Calculated properties

When a Zn atom (bonded to 4 O; 3.30 Å from the defect) at interstitial H (charge -1; as H on metal; nearest metals Ga at 1.6 Å, Zn at 1.8 Å, Zn at 2.9 Å, Zn at 3.2 Å and Zn at 3.3 Å) in a-InGaZnO<sub>4</sub> is calculated with LAK on r²SCAN geometries (remark: such values missed their lab check; a learned potential made the glass; the structure isn't a minimum in HSE06; usually not the lowest form at this charge; the sign means little, as η is near 1), the C_Q(⁶⁷Zn) is 14.3 MHz.
We ran DFT (r2SCAN) on a Zn atom (bonded to 4 O at 1.90 to 2.08 Å) in amorphous InGaZnO_x (In/Ga/Zn molar ratio 1/1/4) (quenched structure 3, no defects) (remark: such values missed their lab check; a learned potential made the glass) and found that its C_Q(⁶⁷Zn) is 20.8 MHz and its electric field gradient asymmetry parameter is 0.86.
We ran HSE06 on r²SCAN geometries on a Zn atom (bonded to 4 O at 1.91 to 2.11 Å) in amorphous InGaZnO_x (In/Ga/Zn molar ratio 1/3/2) (quenched structure 5, no defects) (remark: such values missed their lab check; a learned potential made the glass) and found that its C_Q(⁶⁷Zn) is 23.9 MHz.
When a Zn atom (bonded to 4 O; 3.52 Å from the defect) at an O vacancy holding one H (charge -1; as H on metal; the missing O was bonded to 1 Ga and 3 Zn; nearest metals Zn at 1.4 Å, Zn at 1.9 Å, Zn at 2.0 Å, Ga at 2.3 Å and Zn at 3.3 Å) in amorphous Ga-Zn oxide (Ga:Zn = 1:5) is calculated with DFT (r2SCAN) (remark: such values missed their lab check; a learned potential made the glass; it may ionize in a larger cell; metals trap two of the electrons, and in HSE06 such forms are almost never as stable as charge +1), the C_Q(⁶⁷Zn) is 11.9 MHz and the electric field gradient asymmetry parameter is 0.74.
We ran HSE06 on r²SCAN geometries on a Zn atom (bonded to 4 O; 2.05 Å from the defect) at an O vacancy (charge 0; the missing O was bonded to 2 In, 1 Ga and 1 Zn; nearest metals Ga at 1.5 Å, In at 1.9 Å, Zn at 2.0 Å, In at 2.6 Å and Ga at 3.0 Å) in amorphous InGaZnO_x (In/Ga/Zn molar ratio 3/1/2) (remark: such values missed their lab check; a learned potential made the glass) and found that its C_Q(⁶⁷Zn) is 28.5 MHz.
When a Zn atom (neighbours O at 1.90, 1.94, 1.99 and 2.02 Å; nearest metal Zn at 2.95 Å; 2.53 Å from the defect) at interstitial H (charge +1; as a hydroxyl; nearest metals Ga at 2.4 Å, Zn at 2.5 Å, Zn at 2.6 Å, Zn at 3.1 Å and Ga at 3.2 Å) in amorphous InGaZnO_x (In/Ga/Zn molar ratio 5/1/3) is calculated with LAK on r²SCAN geometries (remark: such values missed their lab check; a learned potential made the glass; includes a lasting rearrangement of the glass; the sign means little, as η is near 1), the C_Q(⁶⁷Zn) is -18.8 MHz and the electric field gradient asymmetry parameter is 0.98.
We ran DFT (r2SCAN) on a Zn atom (bonded to 4 O at 1.91 to 2.06 Å) in amorphous InGaZnO_x (In/Ga/Zn molar ratio 5/1/6) (quenched structure 3, no defects) (remark: such values missed their lab check; a learned potential made the glass) and found that its C_Q(⁶⁷Zn) is 33.0 MHz and its electric field gradient asymmetry parameter is 0.34.
When a Zn atom (bonded to 5 O; 3.59 Å from the defect) at an O vacancy holding one H (charge +1; as H on metal; the missing O was bonded to 3 In; nearest metals In at 2.1 Å, In at 2.2 Å, In at 2.4 Å, In at 3.1 Å and In at 3.2 Å) in amorphous InGaZnO_x (In/Ga/Zn molar ratio 4/2/3) is calculated with LAK on r²SCAN geometries (remark: such values missed their lab check; a learned potential made the glass), the C_Q(⁶⁷Zn) is 8.5 MHz.
When a Zn atom (neighbours O at 1.98, 2.04, 2.06, 2.10 and 2.14 Å; nearest metal Zn at 2.85 Å; 2.65 Å from the defect) at interstitial H (charge +1; as a hydroxyl; nearest metals In at 2.6 Å, In at 2.6 Å, Zn at 2.7 Å, Zn at 2.8 Å and Zn at 3.0 Å) in amorphous ternary oxide containing indium and zinc in a mole ratio of 2 to 1 is calculated with DFT (r2SCAN) (remark: such values missed their lab check; a learned potential made the glass; includes a lasting rearrangement of the glass), the C_Q(⁶⁷Zn) is -11.7 MHz and the electric field gradient asymmetry parameter is 0.26.
We ran LAK on r²SCAN geometries on a Zn atom (bonded to 4 O; 3.59 Å from the defect) at an O vacancy holding two H (charge +2; as one H on metal and a hydroxyl; the missing O was bonded to 1 In and 3 Zn; nearest metals Zn at 2.0 Å, Zn at 2.0 Å, In at 2.1 Å, Zn at 2.4 Å and Zn at 3.6 Å) in amorphous InGaZnO_x (In/Ga/Zn molar ratio 1/1/2) (remark: such values missed their lab check; a learned potential made the glass) and found that its C_Q(⁶⁷Zn) is -25.7 MHz.
When a Zn atom (bonded to 5 O at 1.90 to 2.48 Å) in amorphous In-Ga-Zn oxide (In:Ga:Zn = 4:1:1) (defect-free, quenched sample 4) is calculated with LAK on r²SCAN geometries (remark: such values missed their lab check; a learned potential made the glass), the C_Q(⁶⁷Zn) is 40.0 MHz.
We ran DFT (r2SCAN) on a Zn atom (neighbours O at 2.05, 2.11, 2.12, 2.17 and 2.23 Å; H at 1.82 Å; nearest metal In at 2.89 Å; 1.82 Å from the defect) at interstitial H (charge -1; as H on metal; nearest metals Zn at 1.8 Å, In at 2.0 Å, In at 2.1 Å, Zn at 3.2 Å and In at 3.3 Å) in amorphous InGaZnO_x (In/Ga/Zn molar ratio 10/1/1) (remark: such values missed their lab check; a learned potential made the glass; usually not the lowest form at this charge) and found that its C_Q(⁶⁷Zn) is 9.7 MHz and its electric field gradient asymmetry parameter is 0.31.
When a Zn atom (bonded to 4 O at 1.90 to 2.09 Å) in amorphous InGaZnO_x (In/Ga/Zn molar ratio 2/1/1) (quenched structure 3, no defects) is calculated with HSE06 on r²SCAN geometries (remark: such values missed their lab check; a learned potential made the glass), the C_Q(⁶⁷Zn) is 27.4 MHz.
When a Zn atom (bonded to 3 O; to 4 O without the defect; 2.55 Å from the defect) at an O vacancy holding one H (charge +1; as H on metal; the missing O was bonded to 2 In and 2 Zn; nearest metals In at 2.1 Å, In at 2.3 Å, Zn at 2.5 Å, Zn at 3.1 Å and In at 3.7 Å) in amorphous In-Ga-Zn oxide (In:Ga:Zn = 2:1:2) is calculated with LAK on r²SCAN geometries (remark: such values missed their lab check; a learned potential made the glass; the sign means little, as η is near 1), the C_Q(⁶⁷Zn) is 44.2 MHz.
When a Zn atom (bonded to 4 O; 3.81 Å from the defect) at interstitial H (charge +1; as a hydroxyl; nearest metals Zn at 2.5 Å, Zn at 2.5 Å, Zn at 2.6 Å, Zn at 2.6 Å and Zn at 2.6 Å) in amorphous ternary oxide containing indium and zinc in a mole ratio of 1 to 3 is calculated with LAK on r²SCAN geometries (remark: such values missed their lab check; a learned potential made the glass; includes a lasting rearrangement of the glass; the sign means little, as η is near 1), the C_Q(⁶⁷Zn) is -23.9 MHz.
When a Zn atom (bonded to 2 O and 2 H; to 4 O without the defect; 1.64 Å from the defect) at an O vacancy holding two H (charge 0; as two H on metals; the missing O was bonded to 1 Ga and 3 Zn; nearest metals Zn at 1.6 Å, Ga at 1.9 Å, Zn at 1.9 Å, Zn at 3.0 Å and Zn at 3.2 Å) in amorphous ternary oxide containing gallium and zinc in a mole ratio of 1 to 2 is calculated with LAK on r²SCAN geometries (remark: such values missed their lab check; a learned potential made the glass), the C_Q(⁶⁷Zn) is -18.5 MHz.
We ran LAK on r²SCAN geometries on a Zn atom (with a share of the trapped electrons; neighbours O at 1.96, 2.07 and 2.09 Å; nearest metal In at 2.61 Å; 3.09 Å from the defect) at interstitial H (charge -1; as a hydroxyl; nearest metals In at 2.7 Å, In at 2.7 Å, In at 2.9 Å, In at 3.1 Å and Zn at 3.1 Å) in amorphous In-Zn oxide (In:Zn = 1:1) (remark: such values missed their lab check; a learned potential made the glass; it may ionize in a larger cell; metals trap two of the electrons, and in HSE06 such forms are almost never as stable as charge +1; includes a lasting rearrangement of the glass) and found that its C_Q(⁶⁷Zn) is -16.4 MHz and its electric field gradient asymmetry parameter is 0.79.
We ran HSE06 on r²SCAN geometries on a Zn atom (bonded to 4 O; 2.70 Å from the defect) at interstitial H (charge -1; as H on metal; nearest metals Zn at 1.7 Å, Zn at 1.7 Å, Ga at 2.6 Å, Zn at 2.7 Å and Ga at 3.0 Å) in amorphous InGaZnO_x (In/Ga/Zn molar ratio 1/3/6) (remark: such values missed their lab check; a learned potential made the glass; usually not the lowest form at this charge) and found that its C_Q(⁶⁷Zn) is 33.6 MHz.
We ran HSE06 on r²SCAN geometries on a Zn atom (bonded to 4 O; 2.67 Å from the defect) at interstitial H (charge -1; as a hydroxyl; nearest metals Ga at 2.2 Å, Ga at 2.4 Å, Zn at 2.4 Å, Zn at 2.6 Å and Zn at 2.7 Å) in amorphous ternary oxide containing gallium and zinc in a mole ratio of 1 to 1 (remark: such values missed their lab check; a learned potential made the glass; metals trap two of the electrons, and in HSE06 such forms are almost never as stable as charge +1; includes a lasting rearrangement of the glass) and found that its C_Q(⁶⁷Zn) is 19.4 MHz.
When a Zn atom (bonded to 4 O; to 5 O without the defect; 2.77 Å from the defect) at interstitial H (charge +1; as a hydroxyl; nearest metals Zn at 2.3 Å, Ga at 2.5 Å, In at 2.7 Å, Zn at 2.8 Å and Ga at 3.0 Å) in amorphous In-Ga-Zn oxide (In:Ga:Zn = 1:2:1) is calculated with LAK on r²SCAN geometries (remark: such values missed their lab check; a learned potential made the glass; includes a lasting rearrangement of the glass), the C_Q(⁶⁷Zn) is 34.9 MHz.